At the GGA-PBE level, ZrTiGe4O12 (space group C2) (+3.6% shear deformation between [001] and [010]) (remark: doubtful) shows a d_min(Ge–first shell) of 1.760 Å. According to GGA-PBE, SnGeSi2O8 (space group Pm) has a d_min(Ge–first shell) of 1.881 Å and a longest center-to-vertex distance in the Ge coordination polyhedron of 1.946 Å. At the rev-vdW-DF2 level, Ge2Ti2Te5 (space group P-3m1) (uniaxial strain ∥ [11-20]: +2%) (remark: doubtful) shows a d_min(Ge–first shell) of 2.918 Å. At the GGA-PBEsol level, NaGeNO (space group Pca21) (+3% shear strain between [001] and [010]) (remark: doubtful) shows a d_min(Ge–first shell) of 1.750 Å. At the GGA-PBEsol level, GePb5C5Sn (space group Cm) shows a d_min(Ge–first shell) of 2.536 Å and a longest center-to-vertex distance in the Ge coordination polyhedron of 2.613 Å. According to GGA-PBE, GeSi2O6 (space group C222) (uniaxial strain ∥ [100]: -1%) (remark: doubtful) has a d_min(Ge–first shell) of 1.759 Å and a longest center-to-vertex distance in the Ge coordination polyhedron of 1.759 Å. At the rev-vdW-DF2 level, Ge4OS3 (space group Pm) shows a d_min(Ge–first shell) of 1.962 Å and a longest center-to-vertex distance in the Ge coordination polyhedron of 2.535 Å. At the GGA-PBEsol level, Ti4Si3Ge (space group P2/m) shows a d_min(Ge–first shell) of 2.646 Å and a longest center-to-vertex distance in the Ge coordination polyhedron of 2.968 Å. At the GGA-PBEsol level, Sn4GeSi7 (space group Pm) shows a d_min(Ge–first shell) of 2.416 Å and a longest center-to-vertex distance in the Ge coordination polyhedron of 2.654 Å. At the GGA-PBE level, GeSi3 (space group Pm) shows a d_min(Ge–first shell) of 2.411 Å and a longest center-to-vertex distance in the Ge coordination polyhedron of 2.461 Å. According to GGA-PBE, Sn3GeSi2N8 (space group C2) has a d_min(Ge–first shell) of 1.909 Å and a longest center-to-vertex distance in the Ge coordination polyhedron of 1.911 Å. At the GGA-PBEsol level, MgGeN2 (space group R3m) (under 15 GPa pressure) (remark: doubtful) shows a d_min(Ge–first shell) of 1.749 Å and a longest center-to-vertex distance in the Ge coordination polyhedron of 1.749 Å. According to GGA-PBE, CoPt3GeSi3 (space group Pm) has a d_min(Ge–first shell) of 2.439 Å and a longest center-to-vertex distance in the Ge coordination polyhedron of 2.677 Å.